At the HSE06 level, a Hf atom (bonded to 6 O at 2.02 to 2.54 Å; 2.1 Å from the defect's centre; 4.7 Å into the amorphous HfO2 from the interface) at an O vacancy (charge +1; spin moment 1 μB; 3.1 Å into the amorphous HfO2 from the interface) in a stack of amorphous HfO2 on amorphous Al2O3 (remark: one small model of the interface) shows an intrinsic-atomic-orbital (IAO) charge of Hf (ground state) of 1.46 e. According to HSE06, a Hf atom (bonded to 6 O at 2.01 to 2.81 Å; 2.0 Å from the defect's centre; 4.8 Å into the amorphous HfO2 from the interface) at an O vacancy (charge 0; 5.5 Å into the amorphous HfO2 from the interface) in a stack of amorphous HfO2 on amorphous SiO2 (remark: one small model of the interface) has an intrinsic-atomic-orbital (IAO) charge of Hf (ground state) of 1.28 e.